Computed values

With HSEsol, we obtain for HfNbGaC (P-6m2) a volume of 14.9 Å³/atom.
Calculations on chromium palladium phosphide (CrPdP) (P$\bar{6}$2m) (moments aligned in the same direction) with DFT-LDA yield a magnetic moment of 0.94 μB/atom.
With DFT (PBEsol), we obtain for Pu (Fddd) (+3.6% biaxial strain in the (010) plane) (remark: without LO-TO splitting) a highest zone-center phonon of 167 cm-1.
Calculations on C$_{7}$H$_{4}$BrNSe (P2$_{1}$) with HSE06+D3 yield a theoretical smallest direct gap of 3.205 eV and a hole mass (harmonic mean over directions) of 5.341 m_e.
With WC, we obtain for the Fe-Ga-Cd compound Fe$_{6}$GaCd (P4/mmm) (remark: doubtful: it includes the strain energy of another functional's geometry) a formation energy of 0.10 eV/atom.
Calculations on aluminum tin telluride (AlSnTe$_{3}$) (P$\bar{3}$1m) with B3PW91 yield a theoretical band gap of 1.40 eV.
With DFT (PBEsol), we obtain for InAlSb2 (Cm) a density of states within about 0.2 eV of the Fermi level of 0.417 states/eV per atom and a mean Fermi velocity of 9.162 10⁵ m/s.
Calculations on the La-Co-Ni-Ga compound LaCoNiGa$_{5}$ (C2/m) with r2SCAN meta-GGA yield a volume of 16.8 Å³/atom.
With r²SCAN+D3(BJ), we obtain for niobium tetrafluoride (NbF$_{4}$) (I4/mmm) (+2% (001) biaxial strain) an energy relative to the unstrained cell of 10.49 meV/atom and a mean in-plane stress, positive in tension of 6.063 GPa.
Calculations on InAl$_{5}$N$_{2}$As$_{4}$ (P3m1) with r2SCAN meta-GGA yield a reflectance at 589 nm of 24.84 %, a refractive index at 589 nm of 2.974, an extinction coefficient at 589 nm of 0.182, a refractive index at 193 nm of 1.911 and an extinction coefficient at 193 nm of 2.582.
With DFT (PBEsol), we obtain for Pt5Ni3 (R-3m) a volume of 13.6 Å³/atom.
Calculations on Zn$_{3}$Ca$_{2}$S$_{3}$Te$_{2}$ (R3m) with HSE06 hybrid DFT yield a formation energy of -1.19 eV/atom.
In experiments on LuF3 (orthorhombic, Pnma), the formation enthalpy is -1701 kJ/mol. Calculations on lutetium trifluoride (LuF$_{3}$) (P6$_{3}$/mmc) with HSE06 hybrid DFT (remark: doubtful: it includes the strain energy of another functional's geometry) yield a formation energy of -4.13 eV/atom.
With r2SCAN meta-GGA, we obtain for the Ca-In-Sn compound CaInSn (P6$_{3}$/mmc) (remark: doubtful) a density of states within about 0.2 eV of the Fermi level of 0.313 states/eV per atom.
Calculations on InNaAsH (P6$_{3}$mc) with r2SCAN meta-GGA yield a theoretical band gap of 1.38 eV.
Calculations on Sn2C5Si (Pmm2) with r2SCAN meta-GGA yield a formation energy of 1.05 eV/atom.